First-principles data

Task: estimate the r2SCAN result for triclinic K2TlAs5S9 [#1].
Answer: electronic permittivity by r2SCAN 5.71

Task: estimate the r2SCAN result for CsCuF4 [I4/mcm].
Answer: electronic permittivity by r2SCAN 2.42

Task: estimate the r2SCAN result for KBrO3 [R3m].
Answer: electronic permittivity by r2SCAN 2.80

Q: What does r2SCAN give for α-B2O3 [P3121]?
A: The electronic permittivity by r2SCAN is 2.74.